crystal; functional; remark; segregation energy referenced to the identical defect in bulk RhAl (negative values favor segregation) [eV]
diffusion of the pair of substitutional Ru and a vacancy on Al sites along the Σ5 (310)[001] symmetric tilt grain boundary in CsCl-type RhAl; PBEsol; "not checked against measurements; not relaxed in its magnetic state"; -1.37